First-principles data

Ta₆Ni₁₆Si₇ (space group Fm-3m, cubic), Bi_Si (site 1 of 2), substituted fraction x = 1/7 by DFT-LDA (remark: doubtful: it includes the strain energy of another functional's geometry) -> substitution energy 4.92 eV
rhombohedral Al₄C₃, Mg_Al (site 1 of 2), substituted fraction x = 1/16 by revPBE (remark: doubtful: it includes the strain energy of another functional's geometry) -> substitution energy 2.33 eV